DFT results

r2SCAN ΔSCF on r2SCAN+rVV10 geometries run on bare monoclinic ZrO2(-111), N atom (in C4H10N; bonded to 2 C, and to Zr of the surface) of reacted Ta(NtBu)(NEt2)3 (split into C12H29N3Ta (on O and Zr) and C4H10N (on Zr)), coverage 0.56 per nm² (remark: its lab check passed, but had no case like this; other products may be lower) finished: BE(N 1s) relative to E_vac of the surface prior to adsorption (single-line experimental calibration) = 402.11 eV
PBEsol ΔSCF on r2SCAN+rVV10 geometries run on dimerized Si(100) (2×1) fully covered by OH/H pairs, one per dimer, with the OH groups in line along one side of the row, N atom (in C16H41HfN4; bonded to H, 2 C and Hf) of reacted Hf(NEt2)4 (turned into C16H41HfN4 (with H from the slab, on O)), at a coverage of 0.42/nm² (remark: its lab check passed, but had no case like this; the surface is metastable, as it has a lower form; other products may be lower) finished: BE(N 1s) relative to E_vac of the surface prior to adsorption (single-line experimental calibration) = 404.15 eV
r2SCAN ΔSCF on r2SCAN+rVV10 geometries run on amorphous Al2O3 with 7.2 OH per nm², N atom (in C12H33N4Zr; bonded to 2 C and Zr; one of 3 alike) of reacted Zr(NEtMe)4 (turned into C12H33N4Zr (with H from the slab, on O)), coverage 0.45 per nm² (remark: its lab check passed, but had no case like this; one small patch, and a learned potential made the glass; the surface is metastable, as it has a lower form; other products may be lower) finished: BE(N 1s) relative to E_vac of the surface prior to adsorption (single-line experimental calibration) = 402.87 eV
HSE06 ΔSCF on r2SCAN+rVV10 geometries run on bare GaN(10-10), surface N atom (bonded to 3 Ga, and to W of the adsorbate; 0.2 Å above the adsorbate-free surface's top heavy atom) beside the adsorbed product of the step WF6 → WF5* + F*, coverage 1.01 per nm² (remark: its lab check passed, but had no case like this; the product may have lower forms) finished: BE(N 1s) relative to E_vac of the surface prior to adsorption (single-line experimental calibration) = 402.94 eV, N 1s binding energy shift relative to the substrate peak = 1.16 eV
r2SCAN ΔSCF on r2SCAN+rVV10 geometries run on (0001) face of beta-Si₃N₄ bearing 6.0 NH₂ and 6.0 NH species per square nanometre, surface N atom (bonded to 2 H and 2 Si; donating 2 H bonds to N; 1.4 Å below the adsorbate-free surface's top heavy atom) beside the adsorbed product of the step N-H* + TaCl5 → N-TaCl4* + HCl, at a coverage of 0.67/nm² (remark: its lab check passed, but had no case like this; the product may have lower forms) finished: BE(N 1s) relative to E_vac of the surface prior to adsorption (single-line experimental calibration) = 403.00 eV, N 1s binding energy shift relative to the substrate peak = 2.58 eV, initial-state contribution to the N 1s core-level shift relative to the substrate peak = 2.10 eV, final-state relaxation term in BE(N 1s) − BE(substrate N 1s) = 0.48 eV
HSE06 ΔSCF on r2SCAN+rVV10 geometries run on hydroxylated m-HfO₂(1̄11) slab with 2.3 singly coordinated and 2.3 bridge-bonded OH groups per nm² of surface, N atom (in C12H30N4W; bonded to 2 C and W, and to Hf of the surface; N-C 1.47 to 1.48 Å, N-W 2.17 Å, N-surface Hf 2.47 Å) of reacted W(NtBu)2(NMe2)2 (turned into C12H31N4OW (with OH from the slab, on Hf and O)), at a coverage of 0.57/nm² (remark: its lab check passed, but had no case like this; other products may be lower) finished: BE(N 1s) relative to E_vac of the surface prior to adsorption (single-line experimental calibration) = 403.07 eV
PBEsol ΔSCF on r2SCAN+rVV10 geometries run on bare AlN(10-10), N atom (in C6H14N; bonded to 2 C, and to Al of the surface) of the adsorbed product of the step SiH3(NiPr2) → SiH3* + NiPr2*, coverage 1.08 per nm² (remark: its lab check passed, but had no case like this; the product may have lower forms) finished: BE(N 1s) relative to E_vac of the surface prior to adsorption (single-line experimental calibration) = 402.82 eV, N 1s binding energy shift relative to the substrate peak = 1.46 eV
PBEsol ΔSCF on r2SCAN+rVV10 geometries run on clean cubic TaN(100) in a distorted geometry, surface N atom (bonded to 5 Ta, and to Ti of the adsorbate; 0.6 Å below the adsorbate-free surface's top heavy atom) beside intact adsorbed TiCl4, at a coverage of 0.65/nm² (remark: its lab check passed, but had no case like this; the thin slab distorts; the surface is metastable, as it has a lower form; the slab is probably too thin, so it may be 0.4 eV off) finished: E_B(N 1s) (E_F = 0, calibrated to one experimental line) = 398.34 eV, N 1s binding energy shift relative to the substrate peak = -0.30 eV
PBEsol ΔSCF on r2SCAN+rVV10 geometries run on amorphous SiO2 with 4.1 OH per nm², N atom (in C6H18N3Ta; bonded to 2 C and Ta; one of 3 alike) of the adsorbed product of the step O-H* + O-Ta(NMe2)4* → (O)2Ta(NMe2)3* + HNMe2 (earlier: Ta(NMe2)5 binds at O-H and loses NMe2 as HNMe2), coverage 0.69 per nm² (remark: its lab check passed, but had no case like this; one small patch, and a learned potential made the glass; the surface is metastable, as it has a lower form; the product may have lower forms) finished: BE(N 1s) relative to E_vac of the surface prior to adsorption (single-line experimental calibration) = 403.86 eV
RPBE ΔSCF on r2SCAN+rVV10 geometries run on bare (110)-oriented tungsten surface, N atom (in C8H21N2Si; bonded to 2 C and Si) of reacted SiH2(NEt2)2 (split into C8H21N2Si (on W) and H (on W)), at a coverage of 0.67/nm² (remark: its lab check passed, but had no case like this; other products may be lower) finished: E_B(N 1s) (E_F = 0, calibrated to one experimental line) = 398.39 eV
r2SCAN ΔSCF on r2SCAN+rVV10 geometries run on clean Ge(100)-p(2×2) surface with asymmetric dimers, N atom (in C4H10N; bonded to 2 C, and to Ge of the surface) of the adsorbed product of the step SiH2(NEt2)2 → SiH2(NEt2)* + NEt2*, at a coverage of 0.78/nm² (remark: its lab check passed, but had no case like this; the product may have lower forms) finished: BE(N 1s) relative to E_vac of the surface prior to adsorption (single-line experimental calibration) = 402.45 eV
PBEsol ΔSCF on r2SCAN+rVV10 geometries run on NH/TiN(111) (1 ML, bulk-continuation N sites), surface N atom (bonded to H and 3 Ti, and to Al of the adsorbate; 0.2 Å above the adsorbate-free surface's top heavy atom) beside the adsorbed product of the step N-H* + AlMe2(OiPr) → N-AlMe(OiPr)* + CH4, at a coverage of 1.08/nm² (remark: its lab check passed, but had no case like this; an idealized termination; the product may have lower forms) finished: E_B(N 1s) (E_F = 0, calibrated to one experimental line) = 397.27 eV, N 1s binding energy shift relative to the substrate peak = -0.17 eV